Computed values

SrMgZnN2 (P3), gap: HSE06, wavelength: 193, period: 100, width: 27, height: 150
functional: Meep, on r²SCAN with the gap of HSE06
polarization extinction ratio (PER) of the wire grid at 193 nm: 39.5 dB
transmission of the wire grid at 193 nm: 36 %